- chalcopyrite CdGeP2 (I-42d): GAM calculated largest spacing between adjacent energy levels near the Fermi level 1.297 eV, calculated ε(lowest unoccupied) − ε(highest occupied) 1.297 eV; vs observed: band gap = 1.8 eV (chalcopyrite, 298 K)